DFT results

Crystal & Space group & System & Method & Remark & Result \\
\hline
MnCu2TeO6 & R3 & -0.75% biaxial strain in the (0001) plane & HSE06 & - & max. atomic spin moment m_s 3.495 μB \\
orthorhombic CsRbMnF5 & No. 47 & - & CAM-B3LYP & - & max. atomic spin moment m_s 3.737 μB \\
triclinic PbFe4As10O22 & No. 2 & (001) biaxial strain, ε = +0.5% & rVV10 & not the ground state & max. atomic spin moment m_s 3.922 μB; strain energy E_s 0.125 meV atom⁻¹; ⟨σ_∥⟩ (tension positive) 0.275 GPa \\
triclinic Ag2AlFeCl6I2 & No. 1 & FM & PBEsol & - & max. atomic spin moment m_s 3.572 μB \\
Tl2LiMnH6 & P-3m1 & - & r2SCAN+rVV10 & - & max. atomic spin moment m_s 1.706 μB; local orbital moment on the most magnetic species -0.020 μB \\
CuCoP2O7 & C2 & at 4 GPa & r²SCAN & - & max. atomic spin moment m_s 2.728 μB \\
trigonal BaMnOsO6 & No. 149 & (0001) biaxial strain, ε = -1.5% & PBEsol & - & max. atomic spin moment m_s 2.383 μB \\
RbErS2 & R-3m & +2% uniaxial strain along [1-100] & AK13 & - & max. atomic spin moment m_s 2.840 μB \\